Calculated properties

Within optB88-vdW on rev-vdW-DF2 geometries, an ordered monolayer of the phosphonic acid C2H7O3P (R-PO(OH)2 → RPO3H* + H*, R = ethyl, H* on a surface anion) on bare monoclinic WO3(001) (remark: not checked against measurements; a small difference, which magnifies errors; at one density or more, protons moved, so the layer isn't quite the equation's product) is found to have a ΔE_rxn per additional molecule for a coverage change from 1.84 to 3.69 nm⁻² (exothermic if negative) of -2.3 eV.
the gas-phase dissociative electron attachment e⁻ + SiMe2(iBu) → SiMe2⁻ + iBu was studied in ωB97M-V//ωB97X-D3(BJ) (remark: not checked against measurements), where its 0 K thermochemical limit for the reaction equals 2.13 eV.
The reaction Ru(tmm)(CO)3 → Ru(tmm)(CO)2* + CO* (Ru(tmm)(CO)3 = tricarbonyl(trimethylenemethane)ruthenium) at a full inhibitor layer of methanethiol (bound by MeSH → CH3S* + ½ H2; 6.2 per nm²) on clean (100)-oriented TiN surface (10 Pa gas pressure, 1.78 nm² cell) was studied in transition-state theory on rev-vdW-DF2//r²SCAN+rVV10 (remark: not checked against measurements; from a constrained structure, not a true saddle; the product can fall back, so it assumes a further step that takes 1 s; with estimated vibrations), where its log10 of the net rate per site in s⁻¹ at 150 °C, ignoring competing reactions equals -27.0, its log10 of the net rate per site in s⁻¹ at 250 °C, ignoring competing reactions equals -24.4 and its log10 of the net rate per site in s⁻¹ at 350 °C, ignoring competing reactions equals -22.7.
CH3N(C)CH3 adsorbed on the Rh (111) facet was studied in rev-vdW-DF2 (remark: this method missed its lab check), where its reaction energy to form it from the gases CH4, NH3 and H2 equals 1.93 eV.
An ordered monolayer of the phosphonic acid C2H7O3P (R-PO(OH)2 → RPO3H* + ½ H2, R = ethyl) on adsorbate-free Mo(110) surface (Γ = 3.58 molecules nm⁻², 1/cell) was studied in optB88-vdW on rev-vdW-DF2 geometries (remark: this kind of calculation missed its lab check; such changes were mostly too negative; noisy by about 0.05 eV), where its Φ_coated − Φ_uncoated equals -2.10 eV.
the transition state for diffusion of H into the Si-terminated C54-TiSi2(111) surface (axes a < b < c, 1.5 H atoms/nm², between its most stable site up to 2.15 Å deep and that 2.15 to 4.3 Å deep) was studied in rev-vdW-DF2 (remark: the clean surface is partly reconstructed), where its maximum displacement of the host atoms equals 0.25 Å and its energy cost of distorting the host lattice equals 0.27 eV.
One impact of a neutral 15 eV Ar atom on adsorbate-free Cu(111) (incident along the normal, on a line that passes 0.71 Å from Cu at the top and 1.90 Å from Cu at the top, slab at 0 K) was studied in r²SCAN molecular dynamics (remark: not checked against measurements; one trajectory, not a mean), where its final translational energy E_f of scattered Ar equals 3.76 eV, its final-to-initial energy ratio of scattered Ar equals 25.1 %, its polar emission angle of reflected argon, measured from the target normal equals 30 degrees and its total scattering angle of reflected Ar with respect to the incident beam direction equals 150 degrees.
the reaction Ru(C2H5)Cp(CO)2* → Ru(cyclo[CCHCHCHCH])(C2H5)(CO)2* + H* on Ru(0001) precovered with 10.1 O per nm² (surface cell area 1.59 nm²) was studied in r²SCAN+rVV10//rev-vdW-DF2 (remark: the same calculation in rev-vdW-DF2 missed its lab check on clean surfaces' barriers; it binds differently on the clean surface), where its transition-state energy relative to that on the clean surface, both referenced to the gas phase equals 2.89 eV.
Within ωB97M-V//ωB97X-D3(BJ), gaseous MoBr2(CO)2 (name: dibromodicarbonylmolybdenum) (remark: not checked against measurements) is found to have a vertical ionization potential of 8.59 eV, an adiabatic ionisation potential (AIP) of 8.25 eV, an E(neutral) − E(anion) with both at the neutral equilibrium geometry of 2.47 eV, an adiabatic electron affinity (AEA) of 2.86 eV and a vertical detachment energy (VDE) of the anion of 3.26 eV.
Within PBEsol, Y-doped antipolar orthorhombic Pbca Hf0.5Zr0.5O2 with 6.25% Y on the cation sites and 1.56% charge-compensating O vacancies on the O sites (fully relaxed, single Hf15Zr15Y2O63 SQS) is found to have a short lattice constant of the pseudocubic cell of 5.023 Å, a b_pc (a_pc ≤ b_pc ≤ c_pc) of 5.086 Å and a longest cell edge in the pseudocubic setting of 5.245 Å.
Within r²SCAN-D4//ωB97X-D3(BJ), the gas-phase dissociative electron attachment e⁻ + AlPhCl2 → AlCl2 + Ph⁻ (remark: not checked against measurements) is found to have a 0 K thermochemical limit for the reaction of 2.86 eV.
Within rev-vdW-DF2 on r²SCAN+rVV10 geometries, the reaction Si-Si + HF → Si-F + H-Si of one molecule with one Si-Si bond in amorphous Si:H at 10 at.% H concentration (cell composition H12Si108) (one bond picked for low E_TS, r = 2.45 Å, attacked Si coordination: 4 Si, leaving Si coordination: 4 Si at 102°/114°/118° to the bond) (remark: not checked against measurements; a learned potential made the glass; some cells of the glass have a lower form) is found to have an initial-state energy (molecule next to the bond) referenced to the free gas and the bare glass of -0.20 eV.
Si migration by the vacancy mechanism in Re in P63/mmc (on Re's site, paired with a vacancy of Re) was studied in PBEsol on r²SCAN geometries (remark: the same calculation in r2SCAN missed its lab check on differences between solutes), where its Q with thermal equilibrium vacancies equals 4.75 eV and its activation energy of diffusion at a fixed vacancy concentration equals 1.25 eV.
An ordered monolayer of the alkyne C20H38 (R-C≡CH → RCC* + ½ H2, R = octadecyl) on bare Au(111) was studied in optB88-vdW on rev-vdW-DF2 geometries (remark: this kind of calculation missed its lab check; without the herringbone reconstruction), where its molecular areal density of lowest energy per molecule (candidates 3.92, 4.58 and 5.49) equals 4.58 molecules/nm².
the (110) 180° domain wall in orthorhombic Pca21 ZrO2 (with the tetragonal pattern kept and the polar layers in register) was studied in r²SCAN+rVV10, where its d_mean(Zr) inside a domain equals 2.160 Å, its mean bond length of Zr at the wall equals 2.187 Å and its mean zirconium bond length at the transition state of the moving domain wall equals 2.171 Å.
Within vdW-DF2, atomic H adsorbed on bare RuAl(110) (coverage 1.00 per nm²) is found to have a shortest H-Ru bond length between adsorbate and surface of 1.85 Å.
An interstitial Na atom in Hf1 O4 Zr1 in P21 (atomically ordered alloy) was studied in r2SCAN, where its QTAIM charge of the Na atom with the defect in the +1 charge state equals 0.81 e.
P on Si's site next to interstitial H in β-Si3N4 in P63/m (charge +1, spin 1/2, about C1 symmetry, nucleus: N with 1 P at 1.66 Å and 2 Si at 1.79 Å, 2.47 Å from the atom with the most spin) was studied in r²SCAN on HSE06 geometries (remark: this charge is never the stable one; in a test radical the isotropic part was over 25% off the all-electron value), where its a_iso(¹⁴N) equals 5.03 MHz and its dipolar hyperfine coupling T of ¹⁴N (A∥ = A_iso + 2T) equals 2.27 MHz.
Within optB88-vdW on rev-vdW-DF2 geometries, an ordered monolayer of the phosphonic acid C6H7O3P (R-PO(OH)2 → RPO3H* + H*, R = phenyl, H* on a surface anion) on clean (-111) surface of monoclinic HfO2 (Γ = 4.58 molecules nm⁻², 2/cell) (remark: not checked against measurements; a proton has passed between the heads, so the equation gives their average form) is found to have an energy of reaction per attached molecule starting from the unfunctionalised substrate and the gas (negative if downhill) of -3.11 eV.
an O vacancy near the interface of amorphous SiO2 on amorphous InGaZnO4 (6.4 Å into the amorphous InGaZnO4 from interface 1, total charge 0, reaction: the O vacancy + H2 → 2 H on its cations) was studied in r²SCAN+rVV10 (remark: one path at one site in one model; may include a change elsewhere in the stack; the reactants have a lower arrangement; not checked against measurements), where its forward activation energy equals 0.07 eV and its reaction energy, ΔE equals -1.19 eV.
polar orthorhombic (Pca21) ZrO2 with Mg on 3.12% of the cation sites and W on 3.12% of the cation sites (stress-free, one quasi-random Zr30MgWO64 cell) was studied in r2SCAN (remark: not checked against measurements), where its calculated energy gap (counting any defect levels) equals 2.89 eV.
Within LDA, Pca2₁ HfO2 with 3.12% Mn on cation sites, compensated by vacancies on 1.56% of O sites (fully relaxed, single Hf31MnO63 SQS) (remark: not checked against measurements) is found to have a ⟨ε_∞⟩ of 5.18.
Within LDA, rutile TiO2 with 2 Ti replaced by Sc and 1 oxygen vacancy in a supercell of 8 formula units (lowest arrangement found, (110) film clamped to the lattice of IrO2, space group Imm2, the ideal rutile cell's axes a ≤ b, single domain at 0 K and fixed strain) (remark: the same calculation in r2SCAN+rVV10 missed its lab check; for one orientation of the dopants; undoped rutile TiO2 comes out much too soft) is found to have an average static permittivity ⟨ε_s⟩ of 40.3, an out-of-plane static κ of 21.3, a static κ along the a axis of 32.1, a b-axis static dielectric constant of 32.1 and an ε_c(0) of 56.8.
Within r²SCAN+rVV10//rev-vdW-DF2, dissociation of adsorbed SiBr3N(CH3)2 into SiBr2N(CH3)2* and Br* on Si-terminated NbSi2(10-12) (remark: not checked against measurements) is found to have a ΔE_r (each adsorbed species calculated separately) of -1.78 eV.
the gas-phase addition MoOF4 + SiH2Cl2 → Mo(SiH2ClO)ClF4 was studied in ωB97X-D3(BJ), where its entropy change of the reaction at 298 K and 1 bar equals -153.9 J/(mol K) and its change in zero-point energy on reaction equals 3.9 kJ mol⁻¹.
Nb1 Ni1 Si1 in Pnma (r2SCAN-relaxed structure, b < a < c) was studied in HSE06 + Boltzmann transport with a constant mean free path (remark: the same calculation in r2SCAN missed its lab check), where its 295 K Hall concentration (unsigned, from the mean Hall coefficient) equals 2.98 ×10²² cm⁻³ and its Hall mobility at 295 K normalized to a 1 nm mean free path equals 1.10 cm²/(V s).
A Ga atom (bonded to 4 O at 1.81 to 1.88 Å) (the higher in coupling of 2 such) in amorphous In-Ga-Zn-O (In:Ga:Zn = 4:1:1) (no defects, quench #2) was studied in LAK on r²SCAN geometries (remark: such values missed their lab check; a learned potential made the glass), where its nuclear quadrupole coupling constant C_Q of ⁷¹Ga equals 14.5 MHz.
Within rev-vdW-DF2//r²SCAN+rVV10, GaEt3 adsorbed on AlN(0001), with NH2 on three in four of the top Al atoms and NH3 on the rest (adsorbed without dissociation, 1.00/nm²) (remark: not checked against measurements; the slab has an unscreened polarization field) is found to have an energy of adsorption, negative when adsorption is favorable of -0.74 eV.
Within scalar-relativistic r²SCAN, an isolated K⁰–Pd⁰ atom pair (unrestricted formalism, lowest electronic state obtained) is found to have a S² expectation value at an internuclear distance of 1.2 Å of 0.75, a S² expectation value at an internuclear distance of 1.3 Å of 0.75, a S² expectation value at an internuclear distance of 1.4 Å of 0.75, a S² expectation value at an internuclear distance of 1.5 Å of 0.75, a S² expectation value at an internuclear distance of 1.6 Å of 0.75 and a S² expectation value at an internuclear distance of 1.8 Å of 0.75.
a freestanding MoS2 monolayer with adsorbed SF6 (adsorbed without dissociation, 0.72/nm²) was studied in HSE06-D3//r²SCAN+rVV10 (remark: not checked against measurements), where its energy of adsorption, negative when adsorption is favorable equals -0.26 eV.
Within HSE06, an interstitial C atom in alpha-Al2O3 (spin magnetic moments of 1 and 0 μB in charge states +1 and 0, respectively, metastable in charge state 0) (remark: one charge is never the lowest (negative U); such values missed their lab check) is found to have a lattice relaxation energy in charge state +1, starting from the relaxed structure of charge state 0 of 2.21 eV and a lattice relaxation energy in charge state 0, starting from the relaxed structure of charge state +1 of 2.98 eV.
Within PBEsol, the band of the bend of OH bonded to Hf and Zr (the higher in wavenumber of 2 such; one mode per cell) at the reacting site after the step Hf-O-H* + ZrCl4 → Hf-O-ZrCl3* + HCl (earlier: HfCl4 binds at O-H and loses Cl as HCl, then H2O replaces the grafted group's Cl with OH, releasing HCl (three times)) on α-cristobalite SiO2(101) surface with 4.9 single silanol groups per nm² (cell area 1.6 nm²) (remark: such values missed their lab check in r2SCAN+rVV10; the product may have lower forms) is found to have a harmonic frequency of 745 cm-1.